Simulation summary

compound; space group; functional; remark; energy of mixing from Y3InN4 and Al3InN4 in the Pmmm structure [meV/atom]
Y2AlInN4; No. 25; DFT-PBEsol; doubtful: the cell and its end members may not have kept one structure; 95.84